{"compound": "CsCd4P2As", "space_group": "P4/mmm, #123", "method": "SG4", "remark": "without LO-TO splitting", "highest zone-center phonon frequency [cm-1]": 259}
{"compound": "TaRh2Cu", "space_group": "P4/mmm, #123", "method": "PBEsol", "phonon-limited resistivity at 300 K [μΩ cm]": 9.0}
{"compound": "W2VB4", "space_group": "Immm, #71", "method": "HSEsol", "density of states within about 0.2 eV of the Fermi level [states/eV per atom]": 0.287}
{"compound": "TiTaNb2Mo4", "space_group": "R-3m, #166", "system": "in the unit cell of TiTaW2Mo4", "method": "r2SCAN", "resistivity from phonons at 300 K (in the basal plane) [μΩ cm]": 11.16, "resistivity from phonons at 300 K (along c) [μΩ cm]": 11.34, "electron-phonon coupling constant λ": 0.541, "electrons' mean free path at 300 K [nm]": 6.816}
{"compound": "HfZr2TiN4", "space_group": "Pmmm", "method": "r2SCAN", "remark": "doubtful: it includes the strain energy of another functional's geometry", "formation energy [eV/atom]": -1.94}
{"compound": "ZrMoSi", "space_group": "Pnma", "method": "OFR2", "density of states within about 0.4 eV of the Fermi level [states/eV per atom]": 0.467}
{"compound": "SnPb4S2Se3", "space_group": "Imm2", "method": "LDA", "remark": "doubtful: it includes the strain energy of another functional's geometry", "formation energy [eV/atom]": -0.54}
{"compound": "Lu3AlC2F4", "space_group": "Cm, #8", "method": "r2SCAN", "remark": "doubtful: two programs disagree under PBEsol", "density [g/cm³]": 8.166, "lattice constant a [Å]": 14.10, "mean distance from the Al site to its 6 nearest neighbours [Å]": 2.312}